GGA-PBEsol gives Ag7Cu (C2/m, No. 12) a formation energy of 0.04 eV per atom.